With B2GP-PLYP-D3(BJ)//ωB97X-D3(BJ), we obtain for the ionizing electron–SiF2(NCO) collision in the gas phase that yields the SiF2 cation, a neutral NCO fragment and 2 free electrons (remark: not checked against measurements) a thermochemical threshold energy at 0 K of 13.76 eV.
Calculations on Ru substituting for Ge (Ru_Ge) in quartz-type germanium(IV) oxide with DD-RSH-CAM (remark: a charge may not be stable; the carriers may be the host's own) yield a highest stable charge of 4 e.
Calculations on the removal of one bromine atom from an isolated LuBr2 molecule to leave LuBr with r2SCAN-D4//ωB97X-D3(BJ) (remark: not checked against measurements) yield a bond dissociation energy at 0 K of 4.25 eV.
Calculations on CH3O/Ru(0001) with 1.3 preadsorbed C6H5C2H5 per nm² (1.59 nm² cell, PhEt: ethylbenzene) with rev-vdW-DF2 yield a shortest bond from adsorbate O to surface Ru of 2.18 Å, a C-H bond length within the adsorbate of 1.10 Å and a C-O bond length within the adsorbate of 1.42 Å.
With HSE06 ΔSCF on r2SCAN+rVV10 geometries, we obtain for a C atom (in C5H11O2; bonded to H, 2 O and C) of reacted tBuCOOH (turned into C5H11O2 (with H from the slab, on Si)) on Si0.5Ge0.5(100)-2×1 with 1 ML of H (one on every dimer atom) (coverage 0.82 per nm²) (remark: not checked against measurements; one random arrangement of the alloy; other products may be lower) a core-level C 1s binding-energy shift (relative to C bonded to 2 O and C in gaseous tBuCOOH) of -2.43 eV.
Calculations on an In atom (bonded to 6 O at 2.14 to 2.31 Å) in amorphous In-Zn oxide (In:Zn = 5:1) (defect-free, quenched sample 2) with r2SCAN with semicore states (remark: such values missed their lab check, which had only other elements; a learned potential made the glass; the sign means little, as η is near 1) yield a quadrupole coupling C_Q of ¹¹⁵In of 200 MHz.
Calculations on an O atom (bonded to 1 Ga and 3 Zn; 3.38 Å from the defect) at interstitial H (charge +1; as a hydroxyl; nearest metals Zn at 2.4 Å, In at 2.7 Å, In at 2.9 Å, Zn at 2.9 Å and In at 2.9 Å) in amorphous InGaZnO4 with LAK on r2SCAN geometries (remark: such values missed their lab check; a learned potential made the glass; includes a lasting rearrangement of the glass) yield a quadrupole coupling C_Q of ¹⁷O of 3.09 MHz.
Calculations on an O atom (bonded to 5 Zn; to 4 Zn without the defect; 2.85 Å from the defect) at interstitial H (charge -1; as a hydroxyl; nearest metals Zn at 2.4 Å, Zn at 2.4 Å, Zn at 2.6 Å, Zn at 2.8 Å and Zn at 2.9 Å) in amorphous ternary oxide containing indium and zinc in a mole ratio of 1 to 5 with DFT (r2SCAN) (remark: not checked against measurements; a learned potential made the glass; it may ionize in a larger cell; metals trap two of the electrons, and in HSE06 such forms are almost never as stable as charge +1; includes a lasting rearrangement of the glass; without the cell's charged background, about 0.2 eV higher per unit of positive charge; with the core hole its sign may differ) yield an initial-state O 1s binding-energy shift (relative to its element's mean in the defect-free film) of -0.24 eV and an initial-state O 1s binding-energy shift (relative to the same atom without the defect) of -0.44 eV.
With r2SCAN-D4//ωB97X-D3(BJ), we obtain for the gas-phase dissociative electron attachment e⁻ + Mo(allyl)3 → Mo(allyl)2 + allyl⁻ (remark: not checked against measurements; a ground state's spin is unsure) a thermochemical threshold energy at 0 K of 2.11 eV.
Calculations on a Si_3≡Si• defect near the interface of the HfO2/SiO2/Si(001) stack (0.6 Å into the Si from interface 4, the lower (001) face of Si against SiO2, total charge 0, reaction: Si-H + H2O → Si-OH + H2) with r2SCAN+rVV10 + transition-state theory with a kT/h prefactor (remark: one path at one site in one model; an end point may not be fully relaxed; the products have a lower arrangement; not checked against measurements) yield a log10 of the zero-point-corrected reverse rate per second (at 125 °C) of -8.6 and a log10 of the zero-point-corrected reverse rate per second (at 400 °C) of 0.4.
With DFT (r2SCAN), we obtain for oxygen-doped P6₃mc GaN with 1.39% substitution on the nitrogen sublattice (6.1×10²⁰ dopant atoms/cm³) (periodic array of neutral dopants, at the undoped r2SCAN lattice, site symmetry 3m) (remark: not checked against measurements) a mean nearest-neighbor distance of O of 2.026 Å, a shortest nearest-neighbor distance of O of 2.023 Å, a longest nearest-neighbor distance of O of 2.037 Å, a displacement of O from the lattice site of 0.00 Å and a mean nearest-neighbor distance of the replaced atom in the undoped host of 1.948 Å.
Calculations on the transition state for the gas-phase ligand-exchange reaction BBr3 + Zn(C2H5)2 → BBr2CH2CH3 + Zn(C2H5)Br (singlet path) with ωB97X-D3(BJ) yield a magnitude of the imaginary frequency of 262 cm-1, a Br-Zn distance (additional bond between the two reactants) of 2.91 Å, a Br-Zn Mayer bond order (additional bond between the two reactants) of 0.14 and a total Hirshfeld charge on the first reactant's atoms of 0.02 e.
With DFT (r2SCAN), we obtain for a Zn atom (bonded to 4 O at 1.85 to 2.25 Å) in amorphous In-Ga-Zn oxide (In:Ga:Zn = 1:3:6) (defect-free, quenched sample 3) (remark: such values missed their lab check; a learned potential made the glass; the sign means little, as η is near 1) a quadrupole coupling C_Q of ⁶⁷Zn of -36.7 MHz and a field-gradient asymmetry η of 0.91.
Calculations on the aqueous cleavage of the Si-O bond of Si(OH)2-O in the ring Si(OH)2O(SiH2O)3 (a cluster model of SiO2) by HF (3 further explicit waters, etchant at 1 mol/L, associative path) with r2SCAN-D4/SMD//B3LYP-D4 (remark: this method missed its lab check) yield a Gibbs energy of the product complex relative to the separated reactants (25 °C) of 6.5 kJ/mol.
Calculations on an In atom (bonded to 5 O at 2.12 to 2.20 Å) in amorphous mixed oxide of indium, gallium and zinc in the atomic proportions 1:1:4 (defect-free, quenched sample 1) with DFT (r2SCAN) (remark: such values missed their lab check, which had only other elements; a learned potential made the glass) yield a quadrupole coupling C_Q of ¹¹⁵In of 210 MHz and a field-gradient asymmetry η of 0.49.
With ωB97X-D3(BJ), we obtain for gaseous Sn(OMe)3 (name: trimethoxotin) a Hirshfeld charge on the Sn atom of 0.62 e, a Hirshfeld charge on each methoxo ligand of -0.21 e, a Hirshfeld spin population on the Sn atom of 0.56 and a Hirshfeld spin population on each methoxo ligand of 0.15.